r2SCAN+rVV10 gives amorphous Al2O3-MgO-B2O3-TiO2 (27.2 mol% MgO, 12.8 mol% TiO2 and 11.2 mol% B2O3, balance Al2O3) (remark: a learned potential made the glass; this method failed its lab check; its conductivities tend to be low) a harmonic Allen-Feldman heat conductivity at room temperature of 1.29 W/(m·K) and a thermal diffusivity α at room temperature of 0.526 mm²/s. r2SCAN+rVV10 predicts that amorphous Al2O3-HfO2-SiO2 (24.6 mol% HfO2 and 21.5 mol% SiO2, balance Al2O3) (remark: a learned potential made the glass) has a mass density ρ_m of 4.351 g/cm^3, a Young's modulus of 151.541 GPa, an average cation coordination of 4.852, an average bond length d_avg of 1.853 Å and a formation energy of -3.261 eV atom⁻¹. r2SCAN+rVV10 gives amorphous HfO2-Al2O3 (32.5 mol% Al2O3, balance HfO2) (remark: a learned potential made the glass) an average Z*(Al) of 2.96 e, an average Z*(Hf) of 4.82 e and an average Z*(O) of -2.22 e. hybrid DFT (HSE06) gives Pd replacing Si in amorphous Si–N (42.9 at.% Si and 57.1 at.% N) (remark: this method missed its lab check in oxides; a learned potential made the glass) a 1σ site-to-site variation in the vertical trap level above E_V, charge state change 0 to -1 of 0.82 eV, a 1σ site-to-site variation in the vertical trap level above E_V, charge state change -1 to 0 of 0.21 eV, a 1σ site-to-site variation in the vertical trap level above E_V, charge state change -1 to -2 of 0.61 eV, a 1σ site-to-site variation in the vertical trap level above E_V, charge state change -2 to -1 of 0.63 eV and a 1σ site-to-site variation in the vertical trap level above E_V, charge state change -3 to -2 of 0.36 eV. r2SCAN+rVV10 gives amorphous Ge19Se76Sn5 (remark: a learned potential made the glass) a dielectric constant (electronic part) of 6.29 and a static dielectric constant of 8.36. r2SCAN with HSE06's shift predicts that amorphous Si0.76Ga0.24O1.88 (remark: a learned potential made the glass) has a calculated optical band gap E_g from the Tauc plot of 5.316 eV and a n(633 nm) of 1.529. r2SCAN+rVV10 predicts that amorphous Ga29S24Sb18Se29 (remark: a learned potential made the glass; this method failed its lab check; its conductivities tend to be low) has an Allen-Feldman thermal conductivity at 100 K of 0.175 W/(m·K), an Allen-Feldman thermal conductivity at 150 K of 0.192 W/(m·K), an Allen-Feldman thermal conductivity at 200 K of 0.199 W/(m·K), an Allen-Feldman thermal conductivity at 250 K of 0.203 W/(m·K), an Allen-Feldman thermal conductivity at 400 K of 0.208 W/(m·K) and an Allen-Feldman thermal conductivity at 500 K of 0.209 W/(m·K). r2SCAN+rVV10 gives amorphous As28Ge42Se30 (remark: a learned potential made the glass) a dens. of 4.88 g/cm^3. r2SCAN+rVV10 predicts that amorphous SiO2-Al2O3-P2O5 (25.2 mol% Al2O3 and 7.3 mol% P2O5, balance SiO2) (remark: a learned potential made the glass; this method failed its lab check; its conductivities tend to be low) has an Allen-Feldman thermal conductivity at 100 K of 0.456 W/(m·K), an Allen-Feldman thermal conductivity at 150 K of 0.648 W/(m·K), an Allen-Feldman thermal conductivity at 200 K of 0.785 W/(m·K), an Allen-Feldman thermal conductivity at 250 K of 0.885 W/(m·K), an Allen-Feldman thermal conductivity at 400 K of 1.06 W/(m·K) and an Allen-Feldman thermal conductivity at 500 K of 1.12 W/(m·K). hybrid DFT (HSE06) predicts that Re replacing Hf in amorphous Hf0.3333O0.6667 (mean value for the sites sampled) (remark: this method failed its lab check; a learned potential made the glass) has a transition level ε(+3/+2) measured from the VBM of 1.33 eV, a transition level ε(+3/+2) measured down from the CBM of 4.29 eV, a transition level ε(+2/+1) measured from the VBM of 1.87 eV, a transition level ε(+2/+1) measured down from the CBM of 3.75 eV, a transition level ε(+1/0) measured from the VBM of 2.83 eV and a transition level ε(+1/0) measured down from the CBM of 2.79 eV. r2SCAN+rVV10 predicts that amorphous SnO2-ZnO-In2O3-GeO2 (33.7 mol% ZnO, 16.3 mol% In2O3 and 16.3 mol% GeO2, balance SnO2) (remark: a learned potential made the glass) has a dens. of 6.13 g/cm^3. r2SCAN+rVV10 gives amorphous B78H12Si10 at 2.146 g/cm³ (remark: a learned potential made the glass) a harmonic specific heat at 100 K of 0.205 kJ/(kg K), a harmonic specific heat at 150 K of 0.427 kJ/(kg K), a harmonic specific heat at 200 K of 0.667 kJ/(kg K), a harmonic specific heat at 250 K of 0.894 kJ/(kg K), a harmonic specific heat at room temperature of 1.09 kJ/(kg K) and a harmonic specific heat at 400 K of 1.39 kJ/(kg K).